DFT results

When the coincidence interface of Mo(110) with Ru(0001) (matched at 15:16 surface cells, rotated by 24.7°, Ru strained by 3% and 0.9%) is calculated with r²SCAN (remark: an idealized interface), the smallest cross-interface Mo-Ru distance is 2.43 Å.